Task: estimate the r²SCAN-L result for Ag₅Sr (space group F4̄3m).
Answer: average DOS within approximately ±0.4 eV of the Fermi level 0.421 states/eV per atom

Task: estimate the rev-vdW-DF2 result for RuLa₂Ca (space group C2/m).
Answer: average DOS within approximately ±0.4 eV of the Fermi level 0.835 states/eV per atom

Q: What does DFT (LDA) give for Au3Cu (space group Pm-3m)?
A: The average DOS within approximately ±0.4 eV of the Fermi level is 0.274 states/eV per atom.

Q: What does HSE03 give for PtNb₅ (space group P1̄)?
A: The average DOS within approximately ±0.4 eV of the Fermi level is 0.666 states/eV per atom.

Task: estimate the DFT (LDA) result for a neutral aluminum antisite on the titanium site (next to 3 Al, 3 Cu and 6 Ti) in Al₃CuTi₂ (space group P3m1) (24-atom simulation cell).
Answer: average DOS within approximately ±0.4 eV of the Fermi level 0.702 states/eV per atom

Q: What does r²SCAN+SOC give for a neutral carbon vacancy (next to 3 Al and 3 Nb) in Nb₃Al₄C₆ (space group R3̄m) (52-atom simulation cell)?
A: The average DOS within approximately ±0.4 eV of the Fermi level is 0.248 states/eV per atom.

Task: estimate the r²SCAN+rVV10 result for oxygen at the nitrogen position (next to 3 Ta and 3 W) in W₃TaN₄ (space group P6̄m2) (sublattice concentration 1/16) (remark: doubtful: the cells may differ in a second way, such as a distortion that only some of them made, so their differences needn't come from the stated change).
Answer: average DOS within approximately ±0.4 eV of the Fermi level 0.378 states/eV per atom

Task: estimate the r²SCAN+SOC result for Cd substituting for In in RuIn2 (space group P4/mmm) (1 in 16).
Answer: average DOS within approximately ±0.4 eV of the Fermi level 0.453 states/eV per atom

Q: What does DFT-PBEsol give for a neutral aluminum vacancy in AlCu₂Ag (space group P4mm) (32-atom simulation cell)?
A: The average DOS within approximately ±0.4 eV of the Fermi level is 0.288 states/eV per atom.

Q: What does DFT-PBEsol give for As substituting for Ge (site 1 of 5) in SnSi6C2Ge5 (space group P1) (1 in 10)?
A: The average DOS within approximately ±0.4 eV of the Fermi level is 0.162 states/eV per atom.

Task: estimate the r²SCAN+SOC result for NbZr₂Hf₂S₁₀ (space group P3̄m1).
Answer: average DOS within approximately ±0.4 eV of the Fermi level 0.188 states/eV per atom

Task: estimate the MVS result for Ti₆ZrN₇ (space group I4/mmm).
Answer: average DOS within approximately ±0.4 eV of the Fermi level 0.407 states/eV per atom

Task: estimate the DFT (r2SCAN) result for phosphorus at the sulfur position in Sc₃Te₂S₂ (space group P1̄) (sublattice concentration 1/10).
Answer: average DOS within approximately ±0.4 eV of the Fermi level 0.284 states/eV per atom

Q: What does HISS give for In₅Ba₃ (space group P6₃/mmc)?
A: The average DOS within approximately ±0.4 eV of the Fermi level is 0.401 states/eV per atom.

Task: estimate the HSE12s result for indium at the silicon position (4-fold site) in AlRh₄Ca₂Si₃ (space group C222) (sublattice concentration 1/9).
Answer: average DOS within approximately ±0.4 eV of the Fermi level 0.326 states/eV per atom

Q: What does optB88-vdW give for a neutral gold vacancy in AuPd₅As (space group P4/mmm) (28-atom simulation cell)?
A: The average DOS within approximately ±0.4 eV of the Fermi level is 0.646 states/eV per atom.